{"compound": "K₂InPu₃O₁₂", "space_group": "C2", "method": "DFT-HSE06", "calculated direct band gap [eV]": 2.18}